First-principles data

Formula	System	Functional	Remark	Fermi-referenced Mo 3d5/2 XPS binding energy calibrated to a single measured peak [eV]	Binding energy offset of the molybdenum 3d5/2 photoemission peak from the substrate's own peak [eV]	Mo 3d5/2 core-level shift excluding final-state screening, relative to the same line of the substrate [eV]	Final-state contribution to the Mo 3d5/2 core-level shift relative to the substrate peak [eV]
Mo(110)-(2×1) with 0.5 ML of O in threefold hollow sites	surface Mo atom (bonded to 2 O and 10 Mo, and to Cl of the adsorbate; 1.1 Å below the adsorbate-free surface's top heavy atom) beside reacted SiMe3Cl (split into C3H9Si (on O) and Cl (on Mo)), coverage 0.89 per nm²	r2SCAN ΔSCF on r2SCAN+rVV10 geometries	its lab check passed, but had no case like this; other products may be lower	228.30	0.41	0.54	-0.13